Calculated properties

| compound | symmetry | functional | shear modulus (VRH average) [GPa] | Young's modulus (Voigt–Reuss–Hill average) [GPa] | single-crystal elastic constant C11 [GPa] | single-crystal elastic constant C12 [GPa] | single-crystal elastic constant C13 [GPa] | single-crystal elastic constant C33 [GPa] |
|---|---|---|---|---|---|---|---|---|
| Ba₆NiCu | #163 | SevenNet-l3i5 (machine-learned potential) | 10.03 | 26.78 | 39.28 | 18.12 | 21.50 | 44.07 |